DFT results

At the rev-vdW-DF2 level, the reaction Rh(acac)3* → Rh(CH3C(O)CHC(CH2)O)(acac)2* + H* on Rh(111) precovered with 11.4 Al per nm² (1.57 nm² cell, acac: acetylacetonate) (remark: this method missed its lab check on clean surfaces' barriers; the layer has a lower arrangement that the search missed; the surface itself rearranges; the search may have missed a lower arrangement of the layer) shows a transition-state energy relative to the gas-phase reactant of -2.62 eV and a difference in gas-referenced transition-state energy between the covered and clean surfaces (covered − clean) of -0.58 eV.
At the r2SCAN+rVV10//rev-vdW-DF2 level, the reaction MoCp(CO)2(NO)* → MoCp(CO)2* + NO* on Mo(110) precovered with 11.4 O per nm² (A = 1.75 nm²) (remark: the same calculation in rev-vdW-DF2 missed its lab check on clean surfaces' barriers; the layer has a lower arrangement that the search missed; the layer rearranges into a higher form than its reference, and a lower one may exist) shows a transition-state energy relative to the gas-phase reactant of -2.69 eV and a difference in gas-referenced transition-state energy between the covered and clean surfaces (covered − clean) of 3.57 eV.
At the r2SCAN+rVV10//rev-vdW-DF2 level, the dissociative step O2* → 2 O* on the Ru(10-15) slab precovered to 1.2 dmpd nm⁻² (1.69 nm² cell, dmpd: 2,4-dimethylpentadienyl) (remark: the same calculation in rev-vdW-DF2 missed its lab check on clean surfaces' barriers; any barrier to entering the layer is left out) shows a transition-state energy relative to the gas-phase reactant of -2.76 eV.
According to r2SCAN+rVV10//rev-vdW-DF2, the reaction Mo((CH3)3CN)2(N(CH3)2)2* → Mo((CH3)3CN)2(CH3NCH2)(N(CH3)2)* + H* on Si-terminated tetragonal MoSi2(112) precovered with 19.4 Mo per nm² (A = 1.65 nm²) (remark: the same calculation in rev-vdW-DF2 missed its lab check on clean surfaces' barriers; only an estimate, as no saddle converged) has a transition-state energy relative to the gas-phase reactant of -6.65 eV.
According to optB88-vdW//rev-vdW-DF2, the reaction IrCl(CO)3* → IrCl(CO)2* + CO* on Si-terminated IrSi(011) (axes b < a < c) precovered with 3.8 N(CH3)2 per nm² (1.57 nm² cell) (remark: the same calculation in rev-vdW-DF2 missed its lab check on clean surfaces' barriers; the saddle has no imaginary mode on a rigid slab; any barrier to entering the layer is left out; the top lies below the separated reactants or products) has a transition-state energy relative to the gas-phase reactant of -2.27 eV.
According to r2SCAN+rVV10//rev-vdW-DF2, HCOOH* decomposition to CHOH* + O* over Ir(111) in the presence of coadsorbed ethylcyclopentadienyl (EtCp) at 1.9 nm⁻² (A = 1.61 nm²) (remark: the same calculation in rev-vdW-DF2 missed its lab check on clean surfaces' barriers; any barrier to entering the layer is left out) has a transition-state energy relative to the gas-phase reactant of -0.04 eV.
According to r2SCAN+rVV10//rev-vdW-DF2, the Si2Cl6* → SiCl2SiCl3* + Cl* step on NbSi2(10-12) with Si termination and 7.8 Cl per nm² preadsorbed (A = 1.53 nm²) (remark: the same calculation in rev-vdW-DF2 missed its lab check on clean surfaces' barriers; the surface itself rearranges; counts from the reactant's rearranged layer; only an estimate, as no saddle converged) has a transition-state energy relative to the gas-phase reactant of 2.10 eV.
According to RPBE//rev-vdW-DF2, the reaction TiCpCl3* → TiCpCl2* + Cl* on Al-terminated Al3Ti(110) precovered with 17.1 H per nm² (A = 1.4 nm²) (remark: the layer rearranges into a higher form than its reference, and a lower one may exist; the search may have missed a lower arrangement of the layer; any barrier to entering the layer is left out) has a transition-state energy relative to the gas-phase reactant of 0.36 eV.